[r2SCAN+rVV10//rev-vdW-DF2] reaction Ru(CH3)Cp(CO)2* → Ru(cyclo[CCHCHCHCH])(CH3)(CO)2* + H* on Ru(0001) (remark: this method puts whole depositions too far uphill): ΔrE for separately adsorbed species = -1.60 eV
[HSE06 ΔSCF on r2SCAN geometries] cubic Sc2O3 (space group Ia-3), (F_O + H_i) complex, charge 0, atom: Sc with 1 H at 1.97 Å, 5 O at 2.05 to 2.20 Å and 1 F at 2.47 Å, 2.0 Å from the defect (remark: such values missed their lab check, which had only other elements): Sc 2p BE shift referenced to the same crystallographic site in the pristine host = -0.33 eV, Sc 2p BE shift referenced to the mean over Sc sites in the pristine host = -0.36 eV
[a collision-limit estimate on CCSD(T)//PBE0-D3(BJ)] gas-phase reaction In(OiPr) → In + OiPr (remark: not checked against measurements; spin-orbit coupling is treated only roughly): log10 of the upper limit to the high-pressure-limit rate constant (s⁻¹) at 200 °C = -22.1, log10 of the upper limit to the high-pressure-limit rate constant (s⁻¹) at 300 °C = -15.4, log10 of the upper limit to the high-pressure-limit rate constant (s⁻¹) at 400 °C = -10.7
[r2SCAN+rVV10] wurtzite AlN with 8.33% Yb on the cation sublattice, stress-free, one quasi-random Al44Yb4N48 cell: effective coordination number of Al = 4.0, mean bond length around Al = 1.898 Å, effective coordination number of Yb = 4.0, mean bond length around Yb = 2.154 Å, effective coordination number of N = 3.9, mean bond length around N = 1.906 Å
[harmonic transition-state theory on rev-vdW-DF2] the reaction BNB* → BN* + B* on Ir(111) (remark: this method missed its lab check on barriers): log₁₀ of the forward rate constant kf (s⁻¹) at 200 °C = -4.3, log₁₀ of the forward rate constant kf (s⁻¹) at 300 °C = -1.3, log₁₀ of the forward rate constant kf (s⁻¹) at 400 °C = 0.9, lg(k_rev/s⁻¹) at 300 °C, site-normalised, unit coverages = 6.9
[rev-vdW-DF2 with HSE06 band edges] monoclinic ordered Sc0.125Al0.875N (space group Cm), Co_i, an ordered alloy, with the pure elements as reservoirs (remark: a lower state may be missing; not checked against measurements): formation energy (EF = Eg/2) = 4.54 eV, stable charge state q at midgap EF = 1 e
[ωB97X-D3(BJ)] entrance-channel complex of the gas-phase MoO2Br2 + SiCl3 → MoO2Br + SiBrCl3 abstraction, doublet: entropy relative to the separated reactants at 298 K and 1 bar = -169.2 J/(mol K), Mo–Si distance for the extra bond between the two reactants = 2.74 Å, Mayer bond order for the additional inter-reactant Mo-Si bond = 0.46, Hirshfeld fragment charge (first reactant) = -0.12 e, sum of atomic spin populations over the first reactant = 0.57
[r2SCAN meta-GGA] Σ9 (111)/(-1-15)[1-10] asymmetric tilt grain boundary in fluorite CoSi2 (remark: may include another fault beside the boundary; a lower structure may exist): largest interstitial void radius, measured to the nearest nucleus = 2.36 Å
[transition-state theory with Eckart tunneling on PBE0-D3(BJ)//ωB97X-D3(BJ)] gas-phase reaction of MoF6 with HN(CH3)2 to form Mo(N(CH3)2)F5 by proton transfer and HF elimination (remark: the same calculation in ωB97M-V missed its lab check on rates): log10 of the bimolecular rate constant in cm³/(molecule·s) at 100 °C (high-pressure limit) = -21.6, log10 of the bimolecular rate constant in cm³/(molecule·s) at 200 °C (high-pressure limit) = -20.1, log10 of the bimolecular rate constant in cm³/(molecule·s) at 300 °C (high-pressure limit) = -19.1, log10 of the bimolecular rate constant in cm³/(molecule·s) at 400 °C (high-pressure limit) = -18.4
[PBEsol + Boltzmann transport] Al-terminated CsCl-type NiAl(111) with one adsorbed N atom per cell, 128 Å² surface cell (remark: the same calculation in r2SCAN missed its lab check on pure metals): drift-momentum loss fraction 1 − p on electron scattering (specular = 0) = 0.829, Δρ·d per surface, thick-film limit = 12.97 μΩ cm nm, per-defect diffuse scattering cross section = 8.2 Å², added resistivity × thickness versus the clean surface, scaled to one defect per nm² = 1.28 μΩ cm nm
[HSE06 on r2SCAN+rVV10 geometries] slab model of the antipolar orthorhombic Pbca HfO2 (100) surface (free-standing, 6 cation layers), indexed on a 10.0 × 5.2 × 5.0 Å cell, with 3 H2O taken up on each face per 26 Å² cell (remark: not checked against measurements): total energy referenced to the bulk monoclinic (P21/c) crystal and isolated H2O molecules at T = 0 K = -22.1 meV per cation, energy of the parent bulk crystal relative to the bulk monoclinic (P21/c) phase = 57.8 meV per cation
[scalar-relativistic MP2] neutral H atom interacting with a neutral Bi atom in vacuum, lowest electronic state found, relative to the separate atoms (remark: not checked against measurements; lacks spin-orbit coupling, which matters here): interaction energy at a separation of 0.5 Å = 151.5 eV, interaction energy at a separation of 0.6 Å = 87.18 eV, interaction energy at a separation of 0.7 Å = 52.58 eV, interaction energy at a separation of 0.8 Å = 32.37 eV, interaction energy at a separation of 0.9 Å = 19.80 eV, interaction energy at a separation of 1 Å = 11.71 eV
[r2SCAN+rVV10//rev-vdW-DF2] NiCp2 adsorbed on Ni/Si-terminated NiSi(010) (axes b < a < c) (remark: the same calculation in rev-vdW-DF2 missed its lab check): Ead (negative = bound) = -2.06 eV, formation energy w.r.t. Ni(s) + CH4(g) + H2(g) = 12.00 eV
[r2SCAN meta-GGA] amorphous InGaZnO4, O atom (bonded to 1 In and 2 Ga; 2.99 Å from the defect) at an O vacancy holding one H (charge -1; as H on metal; the missing O was bonded to 2 Ga and 1 Zn; nearest metals Ga at 1.9 Å, Zn at 2.5 Å, Ga at 2.9 Å, Ga at 3.1 Å and In at 3.6 Å) (remark: such values missed their lab check; a learned potential made the glass; metals trap two of the electrons, and in HSE06 such forms are almost never as stable as charge +1; includes a lasting rearrangement of the glass): electric quadrupole coupling constant C_Q of the O-17 nucleus = 3.79 MHz, electric field gradient asymmetry parameter = 0.14
[HSE06 hybrid DFT] GeAsSe (space group Pnna), S on Se's site (remark: a further charge may be stable): only stable charge state q = 0.00 e
[B2GP-PLYP-D3(BJ)//ωB97X-D3(BJ)] gaseous MoO, name: molybdenum monoxide (remark: the triplet is spin-contaminated, so the true gap may differ much): electronic energy of the triplet state with respect to the quintet state = 0.27 eV